Simulation summary

Q: What does DFT-LDA give for PtSi4Ti2W [Pm, No. 6] (remark: doubtful: it includes the strain energy of another functional's geometry)?
A: The formation energy is -0.47 eV/atom.